First-principles data

Li2TaNbO6 in R3, +2% uniaxial strain along [0001]; GLLB-SC; calculated band gap 6.0 eV